Calculated properties

Q: What does r2SCAN+U give for KNiCrF$_{6}$ (Imma, orthorhombic)?
A: The computed minimum direct band gap is 3.29 eV.